2×1-reconstructed Si(100) slab with both atoms of every dimer singly H-terminated, F atom (in C4F5; bonded to C; F-C 1.36 Å) of reacted hexafluorobutadiene (split into C4F5 (on Si) and F (on Si)), at a coverage of 0.85/nm² | r2SCAN on r2SCAN+rVV10 geometries (remark: other products may be lower) | Bader effective charge of fluorine in the ground state -0.66 e | Bader charge on core-ionised F, counting the hole's positive charge 0.05 e | Bader electron gain ΔN of the adsorbate in response to core ionization (overestimates the transferred charge) 0.13
ZrO2 in non-crystalline form, one Ne atom, saddle-point configuration at one amorphous cell's bottleneck, nearest atom 1.49 Å from the bottleneck center in the gas-free matrix, minimum penetrant–matrix distance Ne–O 2.19 Å | r2SCAN+rVV10 (remark: a learned potential made the glass; bonds of the glass change) | ω_harm of the guest (highest mode, fixed host) 430 cm-1 | 2nd highest harmonic eigenfrequency of the guest with the glass immobilised 290 cm-1
the reaction CH3CH2CH* → CH3CH2C* + H* on Si-terminated C49-TiSi2(021) (axes a < c < b) | r2SCAN+rVV10//rev-vdW-DF2 (remark: not checked against measurements) | reaction energy relative to isolated adsorbed species, without coadsorbate interactions -0.43 eV
the aqueous cleavage of the Si-O bond of Si(OSiH3)(OH)2-OSiH3 (a cluster model of SiO2) by F⁻, 3 further explicit waters, etchant at 1 mol/L, associative path | ωB97M-V/C-PCM//B3LYP-D4 (remark: this method missed its lab check) | largest free energy barrier at 25 °C measured from the reactants or any preceding minimum 56.3 kJ mol⁻¹ | per-bond log10 TST rate (rate in s⁻¹) for 1 M etchant at T = 25 °C 2.9
reactant complex of the gas-phase ligand exchange Ni(CH2CHCH2)Cp + Al(CH3)3 → Ni(CH2CHCH2)(CH3) + Al(CH3)2Cp, multiplicity = 1 | PW6B95-D3(BJ)//ωB97X-D3(BJ) (remark: not checked against measurements) | relative enthalpy ΔH at 298 K (isolated reactants taken as zero) -34.6 kJ mol⁻¹
gas-phase reaction Hf(CH3)2Cp2 + cyclo[OSiH2OSiH2] → Hf(OSiH2OSiH2CH3)(CH3)Cp2, second reactant: a molecular model of a siloxane ring of two Si; surface modeled: silica | ωB97X-D3(BJ) | d(Hf-C) for the reacting bond of reactant 1 2.25 Å | Mayer bond index for the Hf-C bond that reacts in the first reactant 1.07 | Hf Hirshfeld charge (first reactant) 0.53 e | Si–O bond length (reacting bond, second reactant) 1.68 Å | Mayer bond order in reactant 2 of the Si–O bond involved in the reaction 1.06 | Hirshfeld charge q(Si) at the reaction centre of the second reactant 0.5 e
α-Al2O3 (R-3c), Ag on Al's site | G0W0 from r2SCAN + r2SCAN relaxation energies (remark: less sure for a partly filled d or f shell; the host's gap may be too narrow; not converged with the cell's size; not checked against measurements) | (+2/+1) charge transition level above the VBM 1.46 eV | (−1/−2) charge transition level above the VBM 4.38 eV
Y-substituted Al0.75Sc0.25N in the layered hexagonal phase, kept flat, with Y at 8.33% cation-site occupancy, in-plane cell vectors of the wurtzite phase's (0001) plane scaled by -1% biaxial strain, one special quasi-random Al32Sc12Y4N48 cell | HSE06 on r2SCAN+rVV10 geometries (remark: not checked against measurements) | ΔE vs. wurtzite film 337.7 meV per formula unit
Ag interstitial in a-TiN, largest-void insertion with ionic relaxation, mean of the per-site values | PBEsol on r2SCAN geometries (remark: not checked against measurements; a learned potential made the glass; the glass settled further at some sites) | dissolution energy relative to bulk Ag 1.67 eV
dehydrated a-SiO2 (1.4 free OH nm⁻², strained and exposed Si), reaction O-H* + SnCl4 → O-SnCl3* + HCl, 1.45 nm² supercell | ωB97M-V//r2SCAN+rVV10 (remark: not checked against measurements; one patch of a glass that a learned potential made; the slab has a lower form) | reaction energy before product desorption, relative to the separated reactants -0.16 eV | energy of the separated products relative to the separated reactants 0.12 eV | reaction energy for desorption of the gaseous product 0.28 eV
gas-phase dissociative electron attachment e⁻ + IrMe → Ir⁻ + CH3 | CCSD(T)//ωB97X-D3(BJ) (remark: not checked against measurements) | thermochemical threshold at 0 K 1.21 eV
polar o-phase (Pca21) Hf0.5Zr0.5O2 (111) film with 2 layers of metal ions and vacuum on both sides, bare slab with optimized in-plane lattice, c as the polar axis, Hf planes alternating with Zr planes, areas and positive/negative faces defined as cut | r2SCAN+rVV10 (remark: not checked against measurements; the film left that phase as it relaxed, and what it became depends on the search) | slab energy in excess of the bulk crystal divided by the total area of both surfaces 1.137 J/m^2 | total energy relative to the bulk m-phase (P21/c) 844.0 meV per cation | vacuum level of the positively polarized surface relative to the negatively polarized surface -0.39 eV